gaseous SnMeBr3⁻, doublet, anion of: tribromo(methyl)tin by ωB97X-D3(BJ) -> largest Br-Sn-C angle 96 degrees